| formula | case | theory | remark | initial-state O 1s binding-energy shift (relative to its element's mean in the defect-free film) [eV] | initial-state O 1s binding-energy shift (relative to the same atom without the defect) [eV] |
|---|---|---|---|---|---|
| a-InGaZnO4 (low density, 4.75 g/cc) | O atom (bonded to 2 In and 1 Ga; 3.55 Å from the defect) at interstitial H (charge -1; as a hydroxyl; nearest metals Ga at 2.3 Å, Zn at 2.5 Å, Ga at 2.7 Å, Ga at 2.8 Å and Zn at 3.0 Å) | DFT-r2SCAN | not checked against measurements; a learned potential made the glass; it may ionize in a larger cell; metals trap two of the electrons, and in HSE06 such forms are almost never as stable as charge +1; includes a lasting rearrangement of the glass; without the cell's charged background, about 0.2 eV higher per unit of positive charge; with the core hole its sign may differ | 0.34 | -0.10 |